First-principles data

compound; symmetry; system; theory; remark; result; measured
RuNi; P4/mmm; +3% uniaxial strain along [100], other dimensions held; BLYP; -; "density of states N(E) averaged over approximately E_F ± 0.2 eV 1.371 states/eV per atom; average electron speed at the Fermi level 3.776 10⁵ m/s"; -
TiNbNi4Al2; P4/mmm; -; revTPSS; -; density of states N(E) averaged over approximately E_F ± 0.2 eV 0.848 states/eV per atom; -
Hf2N2Te; P-3m1; -; GGA-PBEsol; -; "density of states N(E) averaged over approximately E_F ± 0.2 eV 0.123 states/eV per atom; Hill shear modulus 77.18 GPa; polycrystalline Young's modulus (Hill) 198.3 GPa; stiffness matrix element C11 266.4 GPa; stiffness matrix element C12 139.5 GPa; stiffness matrix element C13 84.16 GPa"; -
NiCuAl2; R3m; -; r²SCAN; -; "density of states N(E) averaged over approximately E_F ± 0.2 eV 0.440 states/eV per atom; average electron speed at the Fermi level 5.384 10⁵ m/s"; -
Ta2NiTe5; -; sheet; GGA-PBEsol; doubtful; density of states N(E) averaged over approximately E_F ± 0.2 eV 0.243 states/eV per atom; -
NbW2Mo; Cmm2; -2% biaxial strain in the (010) plane; GGA-PBEsol; -; "density of states N(E) averaged over approximately E_F ± 0.2 eV 0.421 states/eV per atom; average electron speed at the Fermi level 7.596 10⁵ m/s; strain energy per atom 20.23 meV/atom; average of the two in-plane principal stresses (tension taken as positive) -10.27 GPa"; -
Nb2Si3C3Sn2; P3m1; -; rVV10; -; density of states N(E) averaged over approximately E_F ± 0.2 eV 0.674 states/eV per atom; -
CrCTe; Pmn2_1; +2% biaxial strain in the (010) plane; r²SCAN; -; "density of states N(E) averaged over approximately E_F ± 0.2 eV 0.292 states/eV per atom; electron spin polarization in an energy window around E_F 67.70 %; maximum spin magnetic moment on a single atom 2.736 μ_B"; -
TaNbRu5Ir; Pmm2; -; r²SCAN; -; density of states N(E) averaged over approximately E_F ± 0.2 eV 1.032 states/eV per atom; -
Ti3Ir3Ge2Si; P3; on the lattice of Ti3Co3Ge2Si; r²SCAN; -; density of states N(E) averaged over approximately E_F ± 0.2 eV 0.513 states/eV per atom; -
CoNiTe2; P-3m1; -2% uniaxial strain along [0001]; GGA-PBEsol; -; "density of states N(E) averaged over approximately E_F ± 0.2 eV 0.780 states/eV per atom; average electron speed at the Fermi level 3.425 10⁵ m/s; strain energy per atom 3.101 meV/atom; applied uniaxial stress (σ > 0 for tension) -2.808 GPa"; -
Hf6BiSb; P-6m2; -; DFT-LDA; -; density of states N(E) averaged over approximately E_F ± 0.2 eV 1.232 states/eV per atom; -
HfTe2; P-3m1; -2% biaxial strain in the (0001) plane; PBE+D3(BJ); -; "density of states N(E) averaged over approximately E_F ± 0.2 eV 0.318 states/eV per atom; average electron speed at the Fermi level 5.703 10⁵ m/s; strain energy per atom 6.377 meV/atom; average of the two in-plane principal stresses (tension taken as positive) -1.838 GPa"; -
Zr2CTl; P63/mmc; -; revPBE; -; density of states N(E) averaged over approximately E_F ± 0.2 eV 0.310 states/eV per atom; -
Nb2CS2; -; sheet, +3% uniaxial strain along a shortest lattice vector, other dimensions held; DFT-LDA; -; "density of states N(E) averaged over approximately E_F ± 0.2 eV 0.297 states/eV per atom; strain energy per atom 10.58 meV/atom; uniaxial membrane stress (negative in compression) 6.419 N/m"; -
PdSe (palladium monoselenide); F-43m; -; r²SCAN; -; "density of states N(E) averaged over approximately E_F ± 0.2 eV 0.912 states/eV per atom; average electron speed at the Fermi level 6.233 10⁵ m/s"; -
TaSe2 (tantalum(IV) selenide); -; atomically thin sheet; GGA-PBEsol; -; density of states N(E) averaged over approximately E_F ± 0.2 eV 0.611 states/eV per atom; -
CrFeCo2N4; Cm; -1.5% biaxial strain in the (001) plane; SCAN; -; density of states N(E) averaged over approximately E_F ± 0.2 eV 0.689 states/eV per atom; -
hcp Ag; P63/mmc; started as hcp; revPBE; -; density of states N(E) averaged over approximately E_F ± 0.2 eV 0.283 states/eV per atom; -
NiCu4; R-3m; +2.4% uniaxial strain along [0001]; SCAN; -; density of states N(E) averaged over approximately E_F ± 0.2 eV 0.453 states/eV per atom; -
ordered Ti0.5Hf0.5Si0.5Ge0.5; Pmmm; on the lattice of TiNbSiGe; r2SCAN+rVV10; -; density of states N(E) averaged over approximately E_F ± 0.2 eV 0.484 states/eV per atom; -
NiSb2; Pnnm; -; r²SCAN; -; density of states N(E) averaged over approximately E_F ± 0.2 eV 0.384 states/eV per atom; -
CaCu5-type YCu5; -; -; r²SCAN; -; density of states N(E) averaged over approximately E_F ± 0.2 eV 0.507 states/eV per atom; -
delta′-niobium(III) nitride; -; at 5 GPa; GGA-PBEsol; -; "density of states N(E) averaged over approximately E_F ± 0.2 eV 0.197 states/eV per atom; average electron speed at the Fermi level 4.865 10⁵ m/s"; -
K2PbCuCl6; Fm-3m; -; PBE+D3(BJ); doubtful; density of states N(E) averaged over approximately E_F ± 0.2 eV 0.186 states/eV per atom; -
ScFe5; P6/mmm; -; DFT-LDA; -; "density of states N(E) averaged over approximately E_F ± 0.2 eV 1.028 states/eV per atom; electron spin polarization in an energy window around E_F -1.33 %; maximum spin magnetic moment on a single atom 1.860 μ_B"; -
TaMoS2Te2; P3m1; -; r2SCAN+rVV10; -; density of states N(E) averaged over approximately E_F ± 0.2 eV 0.535 states/eV per atom; -
CeLaRu4; F-43m; -; GGA-PBE; doubtful; density of states N(E) averaged over approximately E_F ± 0.2 eV 0.998 states/eV per atom; -
Zr4TaC5; I4/mmm; -1.6% uniaxial strain along [100]; GGA-PBEsol; -; "density of states N(E) averaged over approximately E_F ± 0.2 eV 0.205 states/eV per atom; strain energy per atom 4.382 meV/atom; applied uniaxial stress (σ > 0 for tension) -7.016 GPa"; -
NbReS2Se2; P-6m2; +1.5% biaxial strain in the (0001) plane; optB88-vdW; -; "density of states N(E) averaged over approximately E_F ± 0.2 eV 0.749 states/eV per atom; strain energy per atom 6.203 meV/atom; average of the two in-plane principal stresses (tension taken as positive) 3.182 GPa"; -
NiFe; C2/m; -; GGA-PBE; -; "density of states N(E) averaged over approximately E_F ± 0.2 eV 0.935 states/eV per atom; average electron speed at the Fermi level 2.743 10⁵ m/s; electron spin polarization in an energy window around E_F -64.40 %; maximum spin magnetic moment on a single atom 2.630 μ_B"; Fe0.5Ni0.5 (alloy, Fm-3m): ordered moment 2.54 μB (single crystal, for Fe, 300 K, disordered, neutron scattering)
TlNaO; P4/nmm; -; DFT-LDA; -; density of states N(E) averaged over approximately E_F ± 0.2 eV 0.315 states/eV per atom; -